Crystal & Space group & System & Method & Distance from N to its nearest atom (in the bulk, charge +1) [Å] & Löwdin charge of N (in the bulk, charge +1) [e] \\
\hline
SiC & P6₃mc & N_C at the Si-core 90° Shockley partial in the basal plane, 4H polytype, Burgers vector 1/3⟨1-100⟩, line along ⟨11-20⟩, glide plane (0001), core structure: glide set, with the single-period reconstruction, one defect per 12.3 Å of line & r2SCAN & 1.91 & -0.87 \\